Aluminum incorporated on the zirconium sublattice paired with nitrogen incorporated on the oxygen sublattice in HfZrO4 (Pc) (spin-1/2 center of approximate C1 symmetry in the +1 charge state, on the O site bonded to 1 Hf and 2 Zr (mean bond length 2.11 Å), polar o-phase, Hf and Zr ordered on alternate (001) planes) was studied in HSE06, where its net spin on all the Al atoms equals -0.01 electrons, its net spin on all the Hf atoms equals 0.00 electrons, its net spin on all the N atoms equals 0.82 electrons, its net spin on all the O atoms equals 0.18 electrons and its net spin on all the Zr atoms equals 0.01 electrons.
Sulfur incorporated on the nitrogen sublattice paired with a nitrogen vacancy in wurtzite AlN (P6_3mc) (defect charge +1, electron spin 1/2, point symmetry ~C1) was studied in PBEsol on HSE06 geometries, where its net spin on all the Al atoms equals 0.70 electrons, its net spin on all the N atoms equals 0.29 electrons and its net spin on all the S atoms equals 0.01 electrons.
Silicon incorporated on the aluminum sublattice paired with a native oxygen interstitial in sapphire (Al2O3) (defect charge 0, electron spin 1/2, point symmetry ~C1) was studied in HSE06 (remark: this charge is never the stable one), where its net spin on all the Al atoms equals -0.02 electrons, its net spin on all the O atoms equals 1.01 electrons and its net spin on all the Si atoms equals 0.00 electrons.